[RPBE//rev-vdW-DF2] reaction 3 MoBr4(g) + 5 SiH3CH3(g) → Mo3Si(s) + 4 SiHBr3(g) + 11/2 H2(g) + 5 CH3(g) (remark: this method missed its lab check, putting depositions too far uphill): electronic energy of reaction = 3.90 eV, Gibbs reaction energy at 200 °C, all gases at 1 bar each = -0.25 eV, Gibbs reaction energy at 300 °C, all gases at 1 bar each = -0.97 eV, Gibbs reaction energy at 400 °C, all gases at 1 bar each = -1.69 eV